According to PBEsol, a substitutional rubidium impurity at the barium site in BaGd2PdO5 (No. 127) (1/4 substitution) has a net spin magnetic moment per cell of 55 μ_B and a largest on-site spin moment of 6.831 μ_B.

According to rVV10, a substitutional bismuth impurity at the molybdenum site in 3R-molybdenum disulfide (1/12 substitution) has a net spin magnetic moment per cell of 0.995 μ_B and a largest on-site spin moment of 0.165 μ_B.

According to r2SCAN, a neutral polonium monovacancy in Fr2PoCl4Br2 (No. 139) (simulation box of 36 atoms) (remark: doubtful: the cell's symmetry or starting geometry may have kept it from a lower structure) has a net spin magnetic moment per cell of 1.999 μ_B and a largest on-site spin moment of 0.303 μ_B.

At the PBEsol level, a neutral Si vacancy (site 2 of 3) in Si (C2/m) (54-atom cell) (remark: doubtful) shows a net spin magnetic moment per cell of 0.249 μ_B and a largest on-site spin moment of 0.050 μ_B.

At the HSE06 level, a neutral oxygen monovacancy (next to 1 Cu and 3 In) in CuIn4AlO8 (No. 216) (simulation box of 28 atoms) shows a net spin magnetic moment per cell of 0.000 μ_B and a largest on-site spin moment of 0.000 μ_B.

According to AM05, a substitutional sulfur impurity at the oxygen site (next to 2 Ta) in barium iron tantalate (No. 123) (1/24 substitution) (remark: not the ground state; doubtful) has a net spin magnetic moment per cell of 16.87 μ_B.

At the r²SCAN+rVV10 level, a substitutional rhodium impurity at the molybdenum site in wolframite-type nickel molybdate (1/8 substitution) (remark: not the ground state) shows a net spin magnetic moment per cell of 17 μ_B and a largest on-site spin moment of 1.633 μ_B.

According to r2SCAN, a neutral antimony monovacancy (site 1 of 7) in InAl6Sb7 (No. 160) (simulation box of 42 atoms) (remark: doubtful) has a net spin magnetic moment per cell of 0.333 μ_B and a largest on-site spin moment of 0.054 μ_B.

At the LDA level, a substitutional antimony impurity at the cadmium site in CdSnZn2Te4 (No. 82) (1/4 substitution) (remark: doubtful) shows a net spin magnetic moment per cell of 0.260 μ_B and a largest on-site spin moment of 0.046 μ_B.

At the r2SCAN level, a substitutional hafnium impurity at the copper site in hexagonal β-CuCNS (1/8 substitution) shows a net spin magnetic moment per cell of 3 μ_B and a largest on-site spin moment of 0.537 μ_B.

According to PBEsol, a substitutional cerium impurity at the lutetium site (site 2 of 2) in X1-LSO (1/8 substitution) has a net spin magnetic moment per cell of 1 μ_B and a largest on-site spin moment of 0.884 μ_B.

According to r2SCAN, a substitutional cobalt impurity at the vanadium site in kagome-staircase nickel orthovanadate (1/4 substitution) has a net spin magnetic moment per cell of 16 μ_B and a largest on-site spin moment of 2.861 μ_B.